Computed values

Calculations on cubic RhAl3 intermetallic [#221] with revPBE (remark: doubtful) yield a mean Fermi velocity of 5.843 10⁵ m/s.
Calculations on Ba [Im-3m] (at 4.5 GPa) with LDA yield a mean Fermi velocity of 5.331 10⁵ m/s, a Drude plasma energy (mean over directions) of 4.769 eV and a resistivity times mean free path, ρλ (mean over directions) of 13.69 10⁻¹⁶ Ω m².
With r²SCAN, we obtain for Ag [Fm-3m] (at 1.5 GPa) a mean Fermi velocity of 14.75 10⁵ m/s, a Drude plasma energy (mean over directions) of 9.402 eV and a resistivity times mean free path, ρλ (mean over directions) of 8.420 10⁻¹⁶ Ω m². Experimentally, Ag (Fm-3m) at ambient pressure has a plasma energy of 9.01 eV.
With r²SCAN, we obtain for AgCu2In [P-6m2] (remark: doubtful) a mean Fermi velocity of 10.16 10⁵ m/s.
With PBEsol, we obtain for B2 PdCu (+1% uniaxial strain parallel to [110]) a mean Fermi velocity of 3.668 10⁵ m/s, a Drude plasma energy (mean over directions) of 6.029 eV, a resistivity times mean free path, ρλ (mean over directions) of 8.371 10⁻¹⁶ Ω m², an energy relative to the unstrained cell of 0.549 meV/atom and a uniaxial stress, positive in tension of 1.327 GPa.
Calculations on tetragonal TaGa3 intermetallic [#139] (+2.4% biaxial strain in (001), no Poisson relaxation) with PBE (remark: doubtful) yield a mean Fermi velocity of 3.784 10⁵ m/s.
Calculations on B2 CoAl (+2.25% strain along [110], no Poisson relaxation) with r²SCAN (remark: doubtful) yield a mean Fermi velocity of 2.865 10⁵ m/s.
Calculations on hcp Hf [P63/mmc] with PBEsol (remark: doubtful) yield a mean Fermi velocity of 3.534 10⁵ m/s.